{"compound": "PdPtZn2", "space_group": "Fm-3m", "method": "DFT-r2SCAN", "R(450 nm) [%]": 51, "R(550 nm) [%]": 51, "R(633 nm) [%]": 58, "R(650 nm) [%]": 59}
{"compound": "AuY₆Se₂S₃", "space_group": "C2/m", "method": "DFT-r2SCAN", "R(450 nm) [%]": 38, "R(550 nm) [%]": 51, "R(633 nm) [%]": 58, "R(650 nm) [%]": 58}
{"compound": "Sn₄Ga₂Sr", "space_group": "Cmmm", "method": "DFT-r2SCAN", "R(450 nm) [%]": 69, "R(550 nm) [%]": 70, "R(633 nm) [%]": 71, "R(650 nm) [%]": 71}
{"compound": "IrVB₃", "space_group": "Cmcm", "method": "DFT-r2SCAN", "R(450 nm) [%]": 52, "R(550 nm) [%]": 51, "R(633 nm) [%]": 53, "R(650 nm) [%]": 53}
{"compound": "Ni2IrPdSi2", "space_group": "P4mm", "method": "DFT-r2SCAN", "R(450 nm) [%]": 49, "R(550 nm) [%]": 49, "R(633 nm) [%]": 51, "R(650 nm) [%]": 52}
{"compound": "Ba2Au3Sn4Sb", "space_group": "P-4m2", "method": "DFT-r2SCAN", "R(450 nm) [%]": 55, "R(550 nm) [%]": 56, "R(633 nm) [%]": 59, "R(650 nm) [%]": 59}
{"compound": "Ta4SnB3", "space_group": "P63/mmc", "method": "DFT-r2SCAN", "R(450 nm) [%]": 48, "R(550 nm) [%]": 49, "R(633 nm) [%]": 46, "R(650 nm) [%]": 47}
{"compound": "SnZn₂Ba₂As₄", "space_group": "C2/m", "method": "r2SCAN+rVV10", "R(450 nm) [%]": 45, "R(550 nm) [%]": 40, "R(633 nm) [%]": 43, "R(650 nm) [%]": 44}
{"compound": "PdAg3", "space_group": "I4/mmm", "method": "DFT-r2SCAN", "R(450 nm) [%]": 51, "R(550 nm) [%]": 56, "R(633 nm) [%]": 63, "R(650 nm) [%]": 64}
{"compound": "Be₅Rh₆As", "space_group": "Cmmm", "method": "DFT-r2SCAN", "R(450 nm) [%]": 47, "R(550 nm) [%]": 46, "R(633 nm) [%]": 46, "R(650 nm) [%]": 46}
{"compound": "Ga₄Ni₄Y₃", "space_group": "Immm", "method": "DFT-r2SCAN", "R(450 nm) [%]": 50, "R(550 nm) [%]": 58, "R(633 nm) [%]": 63, "R(650 nm) [%]": 63}
{"compound": "GaMg", "space_group": "Pmma", "method": "DFT-r2SCAN", "R(450 nm) [%]": 69, "R(550 nm) [%]": 84, "R(633 nm) [%]": 84, "R(650 nm) [%]": 86}
{"compound": "Ba3Pt4Ga2", "space_group": "C2/m", "method": "DFT-r2SCAN", "R(450 nm) [%]": 42, "R(550 nm) [%]": 46, "R(633 nm) [%]": 48, "R(650 nm) [%]": 47}
{"compound": "Rh₃Cu₃Se₈", "space_group": "R3̄m", "method": "DFT-r2SCAN", "R(450 nm) [%]": 51, "R(550 nm) [%]": 44, "R(633 nm) [%]": 42, "R(650 nm) [%]": 42}
{"compound": "GaInCa₂", "space_group": "P4/mmm", "method": "DFT-r2SCAN", "R(450 nm) [%]": 55, "R(550 nm) [%]": 61, "R(633 nm) [%]": 72, "R(650 nm) [%]": 72}
{"compound": "Pt2Ge3", "space_group": "P63/mmc", "method": "DFT-r2SCAN", "R(450 nm) [%]": 62, "R(550 nm) [%]": 59, "R(633 nm) [%]": 61, "R(650 nm) [%]": 61}
{"compound": "AlCu₁₁La", "space_group": "C2/m", "method": "DFT-r2SCAN", "R(450 nm) [%]": 55, "R(550 nm) [%]": 61, "R(633 nm) [%]": 71, "R(650 nm) [%]": 73}
{"compound": "RhSmSi₃", "space_group": "I4mm", "method": "DFT-r2SCAN", "R(450 nm) [%]": 52, "R(550 nm) [%]": 55, "R(633 nm) [%]": 56, "R(650 nm) [%]": 56}
{"compound": "Rh₇Hf₄Ge₆", "space_group": "Im3̄m", "method": "DFT-r2SCAN", "R(450 nm) [%]": 52, "R(550 nm) [%]": 52, "R(633 nm) [%]": 58, "R(650 nm) [%]": 59}
{"compound": "BiRhMg", "space_group": "F4̄3m", "method": "DFT-r2SCAN", "R(450 nm) [%]": 34, "R(550 nm) [%]": 46, "R(633 nm) [%]": 49, "R(650 nm) [%]": 49}
{"compound": "SnRh₄Y₅", "space_group": "P4/mmm", "method": "DFT-r2SCAN", "R(450 nm) [%]": 41, "R(550 nm) [%]": 45, "R(633 nm) [%]": 52, "R(650 nm) [%]": 54}
{"compound": "AlMg₂", "space_group": "P6̄2m", "method": "DFT-r2SCAN", "R(450 nm) [%]": 85, "R(550 nm) [%]": 84, "R(633 nm) [%]": 84, "R(650 nm) [%]": 84}
{"compound": "Pd₃NaSi₂", "space_group": "Imm2", "method": "DFT-r2SCAN", "R(450 nm) [%]": 43, "R(550 nm) [%]": 48, "R(633 nm) [%]": 54, "R(650 nm) [%]": 55}
{"compound": "ZnIrRuY₂", "space_group": "Imm2", "method": "DFT-r2SCAN", "R(450 nm) [%]": 47, "R(550 nm) [%]": 47, "R(633 nm) [%]": 51, "R(650 nm) [%]": 52}